Simulation summary

Task: estimate the GGA-PBEsol result for a (100) surface slab of zirconium oxide (ZrO2) (approximately 9 Å thick).
Answer: VBM depth below vacuum 5.16 eV

Task: estimate the MACE-MPA-0 (machine-learned potential) result for a neutral Ge vacancy (site 2 of 6) in SiGe [Cm] (36-atom cell, Ge-rich).
Answer: E_f 2.60 eV

Task: estimate the GGA-PBEsol result for gallium aluminum arsenide (GaAlAs2) [No. 156].
Answer: cell parameter a 4.011 angstrom, c 6.600 angstrom, crystallographic density Dx 4.452 g/cc, nearest-neighbor distance averaged over all atoms 2.460 angstrom and minimum atomic pair distance r_min 2.455 angstrom

Q: What does GGA-PBE give for substitutional Y on the Hf site (site 1 of 2) in hafnium zirconium oxide (Hf3ZrO8) [No. 25] (on 1 of 6 sublattice sites) (remark: doubtful: it includes the strain energy of another functional's geometry)?
A: The substitution energy is 2.43 eV.

Task: estimate the r²SCAN result for substitutional Nb on the Ta site in intermetallic TiTaAl6 [No. 65] (on 1 of 4 sublattice sites).
Answer: substitution energy -0.39 eV

Task: estimate the r²SCAN result for scandium boride (ScB2) [No. 65].
Answer: density of states N(E) averaged over approximately EF ± 0.4 eV 0.266 states/eV per atom

Task: estimate the PBE+rVV10L result for tungsten molybdenum nitride (WMoN2) [No. 164].
Answer: density of states N(E) averaged over approximately EF ± 0.2 eV 0.436 states/eV per atom and mean carrier speed at the Fermi energy 7.444 10⁵ m/s

Task: estimate the GGA-PBEsol result for PtPdGeSi [Pmn21].
Answer: density of states N(E) averaged over approximately EF ± 0.2 eV 0.251 states/eV per atom

Task: estimate the GGA-PBE result for the (100) surface of NbMoSi4 [Cmmm] (4.6 Å film).
Answer: work function Φ 4.23 eV

Q: What does PBE+D3 give for indium aluminum gallium oxide (In4Al3GaO12) [No. 146] (remark: doubtful)?
A: The hole conductivity effective mass (directional harmonic mean) is 3.102 m0.

Task: estimate the DFT-LDA result for a sheet of GeSiO3 [R-3] (1 layer).
Answer: electron affinity χ 1.86 eV

Q: What does PET-MAD-S 1.6 (machine-learned potential) give for a (1 0 0)-oriented surface of platinum nickel germanide (PtNiGe2) [No. 31] (7.2 Å slab)?
A: The E_surf is 1.37 J/m2.

Task: estimate the PBEsol+D3(BJ) result for zincblende InP(1 1 0) surface (12.5 Å slab).
Answer: VBM depth below vacuum 5.20 eV
In experiments on it, the ionisation energy is 5.68 eV (single crystal, (110) face, photoelectric threshold).

Q: What does r²SCAN give for a (11-20)-oriented surface of scandium indium carbide (ScIn3C3) [No. 187] (5.7 Å slab)?
A: The nearest-neighbor distance averaged over all atoms is 2.147 angstrom, the film thickness measured between the outermost atomic centers is 4.135 angstrom and the minimum atomic pair distance r_min is 2.075 angstrom.

Q: What does GGA-PBE give for VAlO3 [R-3]?
A: The magnetization M is 0.40 μB/atom.

Q: What does HSE give for SiC [No. 156]?
A: The calculated width of the largest electronic gap close to EF is 2.670 eV and the calculated electronic gap between occupied and empty levels is 2.670 eV.
Experimentally, SiC (4H, P63mc) has a band gap of 3.23 eV (300 K).

Task: estimate the PBE+D3(BJ) result for Cs substituting for K in KAlF4 [I-4m2] (1 in 8) (remark: doubtful: it includes the strain energy of another functional's geometry).
Answer: substitution energy 0.10 eV

Task: estimate the GGA-PBEsol result for a neutral Sn-site vacancy in tin silicide (SnSi3) [No. 160] (28-atom supercell).
Answer: average outward displacement of the defect's nearest neighbors -0.598 angstrom and maximum host-atom displacement 0.761 angstrom

Task: estimate the r²SCAN result for a neutral Ti vacancy in Cd2TiSnO6 [R3] (40-atom cell).
Answer: net spin magnetisation per cell 4 Bohr magnetons and largest single-site spin moment (m_max) 0.605 Bohr magnetons

Task: estimate the GGA-PBEsol result for PdNiGeSi(1 0 0) surface [No. 31] (6.9 Å slab).
Answer: nearest-neighbor distance averaged over all atoms 2.320 angstrom, film thickness measured between the outermost atomic centers 5.190 angstrom and minimum atomic pair distance r_min 2.261 angstrom

Q: What does rev-vdW-DF2 give for neutral N in an interstitial position in intermetallic WMoCuAl5 [No. 65] (biaxial ε∥ = +1.5%, (110) plane in the ordered lattice's basis, cell size 32 atoms, μi at pure-element values) (remark: doubtful: it includes the strain energy of another functional's geometry)?
A: The E_f is 0.22 eV.

Q: What does r²SCAN give for titanium oxide (TiO2) [No. 62] (remark: doubtful: it includes the strain energy of another functional's geometry)?
A: The E_form is -3.29 eV per atom.
Experimentally, TiO2 (phase not stated) has a formation enthalpy of -912 kJ/mol (298 K).

Q: What does r²SCAN give for substitutional As on the Ge site in Si3C2Ge [No. 119] (on 1 of 5 sublattice sites)?
A: The density of states N(E) averaged over approximately EF ± 0.4 eV is 0.108 states/eV per atom.

Task: estimate the WC result for O substituting for N (next to 3 Sn and 1 Zr) in Zr3Sn3N8 [R-3m] (1 in 16) (remark: doubtful: it includes the strain energy of another functional's geometry).
Answer: substitution energy -1.75 eV